[PBEsol+DMFT] Ni2CaP4 in Fddd: largest screened d-shell local moment in the paramagnetic phase = 0.068 μ_B, maximum equal-time d-shell moment = 0.966 μ_B, quasiparticle mass renormalization = 1.160